{"formula": "NaPd3O4", "sg": "Pm-3n", "xc": "r2SCAN", "bulk modulus B [GPa]": 187}
{"formula": "tetragonal VNi6Ge", "sg": "P4/mmm, tetragonal", "xc": "r2SCAN", "bulk modulus B [GPa]": 224}
{"formula": "orthorhombic CsErMgTe3", "sg": "Cmcm, orthorhombic", "xc": "r2SCAN", "bulk modulus B [GPa]": 20}
{"formula": "CaRh4Ge6", "sg": "I-42m", "xc": "r2SCAN", "bulk modulus B [GPa]": 139}
{"formula": "tetragonal La16Pd15AuSb32", "sg": "I-42m, tetragonal", "xc": "r2SCAN+rVV10", "bulk modulus B [GPa]": 71}
{"formula": "tetragonal Co11PdGa24", "sg": "I4/mmm, tetragonal", "xc": "r2SCAN", "bulk modulus B [GPa]": 130}
{"formula": "orthorhombic Pr3SbO7", "sg": "Cmcm, orthorhombic", "xc": "r2SCAN", "bulk modulus B [GPa]": 137}
{"formula": "tetragonal Nb5Ni4P4", "sg": "I4/m, tetragonal", "xc": "r2SCAN", "bulk modulus B [GPa]": 227}
{"formula": "orthorhombic YAlGeO5", "sg": "Pbam, orthorhombic", "xc": "r2SCAN", "bulk modulus B [GPa]": 199}
{"formula": "orthorhombic Sr3Ni2Cu4P6", "sg": "Immm, orthorhombic", "xc": "r2SCAN+rVV10", "bulk modulus B [GPa]": 87}
{"formula": "Tb3Cu4Ge4", "sg": "Immm", "xc": "r2SCAN", "bulk modulus B [GPa]": 108}
{"formula": "orthorhombic La3Ni3Al", "sg": "Cmcm, orthorhombic", "xc": "r2SCAN+rVV10", "bulk modulus B [GPa]": 71}
{"formula": "LaTh2As3", "sg": "C2/m", "xc": "r2SCAN+rVV10", "bulk modulus B [GPa]": 96}
{"formula": "Cs2NaGaP2", "sg": "Ibam", "xc": "r2SCAN", "bulk modulus B [GPa]": 20}
{"formula": "monoclinic Ni2ZnB", "sg": "C2/m, monoclinic", "xc": "r2SCAN", "bulk modulus B [GPa]": 193}
{"formula": "Pt2Tl3", "sg": "R-3c", "xc": "r2SCAN", "bulk modulus B [GPa]": 71}
{"formula": "hexagonal SrRh6Si3As", "sg": "P-6m2, hexagonal", "xc": "r2SCAN", "bulk modulus B [GPa]": 194}
{"formula": "orthorhombic AcPtAl", "sg": "Pnma, orthorhombic", "xc": "r2SCAN", "bulk modulus B [GPa]": 62}
{"formula": "V3Ru4Si", "sg": "R-3m", "xc": "r2SCAN", "bulk modulus B [GPa]": 267}
{"formula": "hexagonal Mg2Sn3O8", "sg": "P6_3mc, hexagonal", "xc": "r2SCAN", "bulk modulus B [GPa]": 132}
{"formula": "AlB2-type YbSi2", "xc": "r2SCAN", "bulk modulus B [GPa]": 80}
{"formula": "Ti3CdC2 MAX phase", "xc": "r2SCAN", "bulk modulus B [GPa]": 148}
{"formula": "tetragonal SmNbRu2", "sg": "P4/mmm, tetragonal", "xc": "r2SCAN", "bulk modulus B [GPa]": 160}
{"formula": "ZrPdSb", "sg": "Pnma", "xc": "r2SCAN", "bulk modulus B [GPa]": 139}